Crystal  Space group  Theory  Calculated band gap [eV]
InSc3Al2N6  P3m1  BLYP  2.2